First-principles data

isolated Au adatom on Cu(100) under 3% biaxial compressive strain; r2SCAN+rVV10; distance to the nearest Cu atom (at the easiest hop's saddle): 2.43 Å; height above the clean surface's outermost atom (at the easiest hop's saddle): 2.05 Å; Bader charge (at the easiest hop's saddle): -0.35 e; magnitude of its Hirshfeld spin moment (at the easiest hop's saddle): 0.00 μB